Computed values

As1 Cu2 Pd2 [#15] was studied in r2SCAN, where its width of hyperbolic range equals 0.00 eV and its mean interband ε2 from 800 to 2500 nm equals 41.
Co2 Nb1 O9 Sr3 [#5] was studied in r2SCAN+U, where its volume equals 12 Å³/atom.